When a surface O atom (bonded to 2 Si, and to B of the adsorbate; 1.4 Å below the adsorbate-free surface's top heavy atom) beside intact adsorbed BF3 on dried amorphous SiO2, with strained, exposed Si and 1.4 free OH per nm² (coverage 0.69 per nm²) is calculated with r2SCAN ΔSCF on r2SCAN+rVV10 geometries (remark: its lab check passed, but had no case like this; one small patch, and a learned potential made the glass; the surface is metastable, as it has a lower form; at best metastable, as a reacted form is lower), the O 1s XPS peak position on a binding-energy scale zeroed at the adsorbate-free surface's vacuum level and calibrated with one measured line is 538.13 eV, the O 1s core-level shift with respect to the substrate line is -0.04 eV, the initial-state contribution to the O 1s core-level shift relative to the substrate peak is 0.27 eV and the final-state contribution to the O 1s core-level shift relative to the substrate peak is -0.31 eV.